DFT results

Ta2CuAu (P4mm) was studied in r²SCAN, where its average Bader volume of Ta equals 16.5 Å^3, its average Bader volume of Cu equals 13.0 Å^3 and its average Bader volume of Au equals 18.9 Å^3.

Within r²SCAN, Na2Li2OsO6 (P-31m) is found to have an average Bader volume of Na of 8.1 Å^3, an average Bader volume of Li of 2.7 Å^3, an average Bader volume of Os of 8.8 Å^3 and an average Bader volume of O of 14.3 Å^3.

Within r2SCAN+rVV10, Ge1 In3 Sn2 Te6 (No. 12) is found to have an average Bader volume of In of 23.2 Å^3, an average Bader volume of Sn of 24.8 Å^3, an average Bader volume of Ge of 21.3 Å^3 and an average Bader volume of Te of 36.0 Å^3.

Within r2SCAN+rVV10, In1 Rb2 Sb2 (No. 12) is found to have an average Bader volume of Rb of 30.2 Å^3, an average Bader volume of In of 29.0 Å^3 and an average Bader volume of Sb of 47.8 Å^3.